DFT results

Calculations on cubic IrRh7 (space group Fm-3m) with DFT-r2SCAN yield a density of states within about 0.4 eV of the Fermi level of 1.286 states/eV per atom.